Computed values

crystal, space group, system, theory, remark, substitution energy [eV]
Si4GeSn3, Pmm2, "Co substituting for Si (site 3 of 3), 1 in 16", MACE-MPA-0 (machine-learned potential), -, 0.56
LaAuSTe, Pbcm, "I substituting for S, 1 in 8", HSE06, doubtful: it includes the strain energy of another functional's geometry, 1.69